## Mo₂ReIr₂B₃ in #156
r²SCAN results
magnetic moment per atom: 0.00 μB per atom